First-principles data

Ge9S9AsSe8, atomically thin sheet, dopants far apart; PBEsol; N(E) within ~0.4 eV of EF: 0.062 states/eV per atom
SrMg2Pd in #63; BEEF-vdW; N(E) within ~0.4 eV of EF: 0.551 states/eV per atom
Sr3Ag2In9 in #12; r2SCAN+D3(BJ); N(E) within ~0.4 eV of EF: 0.251 states/eV per atom
Ir3PtNi4Si8 in #6, V_{Si}⁰ center (site 6 of 8), 32-atom supercell; PBEsol; N(E) within ~0.4 eV of EF: 0.337 states/eV per atom
Hf3Te in I-4; AM05; N(E) within ~0.4 eV of EF: 0.689 states/eV per atom
WRh5 in #38, V_{Rh}⁰ center (site 5 of 5), 36-atom supercell; r2SCAN; N(E) within ~0.4 eV of EF: 1.032 states/eV per atom
K2TaSnO6 in Fm-3m, Ge substituting for Sn, 1 in 4; vdW-DF-cx; N(E) within ~0.4 eV of EF: 0.463 states/eV per atom
Y2Cu2Ga in #12; SOGGA (remark: doubtful: the average over energy may be far from the value at the Fermi level itself, and can even change the other way); N(E) within ~0.4 eV of EF: 0.777 states/eV per atom